* Ti2LiF6 (F222, #22): r²SCAN+U largest local moment 1.34 μ_B, magnetization 0.00 T, FM stabilisation energy against the most favourable competing order -27 meV per magnetic atom
* Mn2CuO4 (Imma, #74): r2SCAN largest local moment 3.32 μ_B, magnetization 0.49 T, FM stabilisation energy against the most favourable competing order -13 meV per magnetic atom
* HgCuBa2O4 (P4/mmm, #123): HSE06 largest local moment 0.66 μ_B, magnetization 0.00 T
* CoFeO4H (C2/m, #12): r²SCAN+rVV10 largest local moment 3.09 μ_B, magnetization 0.83 T, modulus of the electron spin polarization P(E_F) 11 %, FM stabilisation energy against the most favourable competing order 16.2 meV per magnetic atom
* NpNiLa2O6 (P21/c, #14): r2SCAN largest local moment 2.55 μ_B, magnetization 0.00 T, FM stabilisation energy against the most favourable competing order -2 meV per magnetic atom
* MnMg4N4F (I-4, #82): r²SCAN+rVV10 largest local moment 1.62 μ_B, magnetization 0.19 T, FM stabilisation energy against the most favourable competing order 7.2 meV per magnetic atom
* TaCo5 (F-43m): r2SCAN largest local moment 1.80 μ_B, magnetization 1.24 T, modulus of the electron spin polarization P(E_F) 56 %, FM stabilisation energy against the most favourable competing order 74.1 meV per magnetic atom
* RuEu2H6 (Fm-3m, #225): r2SCAN largest local moment 6.76 μ_B, magnetization 1.57 T, FM stabilisation energy against the most favourable competing order 14 meV per magnetic atom
* RhEu2Si3 (C2221, #20): r2SCAN largest local moment 6.68 μ_B, magnetization 0.00 T, modulus of the electron spin polarization P(E_F) 0.0 %, FM stabilisation energy against the most favourable competing order -7 meV per magnetic atom
* TiScMnO4 (Cmc21, #36): r²SCAN+U largest local moment 4.24 μ_B, magnetization 0.00 T, FM stabilisation energy against the most favourable competing order -82 meV per magnetic atom
* Mn2B (P6222, #180): r2SCAN largest local moment 2.55 μ_B, magnetization 0.00 T, modulus of the electron spin polarization P(E_F) 0.0 %, FM stabilisation energy against the most favourable competing order -315 meV per magnetic atom
* V2Se2S (C2/m, #12): r2SCAN largest local moment 1.90 μ_B, magnetization 0.00 T, modulus of the electron spin polarization P(E_F) 0.0 %, FM stabilisation energy against the most favourable competing order -15 meV per magnetic atom
* Cr3KAs3 (P21/m, #11): r2SCAN largest local moment 3.04 μ_B, magnetization 0.00 T, modulus of the electron spin polarization P(E_F) 0.0 %, FM stabilisation energy against the most favourable competing order -109.8 meV per magnetic atom
* FeWP (P-62m, #189): PBE largest local moment 0.30 μ_B, magnetization 0.12 T, modulus of the electron spin polarization P(E_F) 8 %, FM stabilisation energy against the most favourable competing order 2 meV per magnetic atom
* MnSe (P63mc, #186): r²SCAN+rVV10 largest local moment 4.24 μ_B, magnetization 0.00 T, FM stabilisation energy against the most favourable competing order -134.2 meV per magnetic atom
* Zn2Ni3TeO8 (R-3m): r²SCAN+U largest local moment 1.67 μ_B, magnetization 0.00 T, FM stabilisation energy against the most favourable competing order -4 meV per magnetic atom
* NaLiO4 (C2, #5): r2SCAN (remark: the magnetic order is undecided) largest local moment 0.33 μ_B, magnetization 0.34 T, FM stabilisation energy against the most favourable competing order 0.0 meV per magnetic atom
* V4Se4S5I4 (P4/nmm, #129): r²SCAN+rVV10 largest local moment 1.32 μ_B, magnetization 0.00 T, FM stabilisation energy against the most favourable competing order -45 meV per magnetic atom
* MoTiMn2O6 (P1, #1): r²SCAN+U largest local moment 4.15 μ_B, magnetization 0.00 T, FM stabilisation energy against the most favourable competing order -42 meV per magnetic atom
* Cu5Fe3S6Cl2 (P63mc): r2SCAN largest local moment 3.35 μ_B, magnetization 0.00 T, FM stabilisation energy against the most favourable competing order -407 meV per magnetic atom
* TcV (Fd-3m, #227): r2SCAN largest local moment 0.91 μ_B, magnetization 0.00 T, modulus of the electron spin polarization P(E_F) 0.0 %, FM stabilisation energy against the most favourable competing order -16 meV per magnetic atom
* W9Ce2O27 (Cmmm, #65): r2SCAN (remark: the magnetic order is undecided) largest local moment 0.89 μ_B, magnetization 0.04 T, modulus of the electron spin polarization P(E_F) 0.0 %, FM stabilisation energy against the most favourable competing order 2 meV per magnetic atom
* Ti4CdCu3O12 (Im-3, #204): PBE largest local moment 0.55 μ_B, magnetization 0.00 T, FM stabilisation energy against the most favourable competing order -14 meV per magnetic atom
* CoEu2Si2O7 (P-421m, #113): r²SCAN+U largest local moment 6.76 μ_B, magnetization 0.78 T, FM stabilisation energy against the most favourable competing order -22 meV per magnetic atom